vdW-DF3-opt2 gives tetragonal Au₂HoPd₄Tl (I4/mmm) (remark: 4f moments left out) a net moment of 0.00 μB per atom.

PBE+U predicts that monoclinic MnO₆Pa₂ (C2/c) has a net moment of 0.00 μB per atom.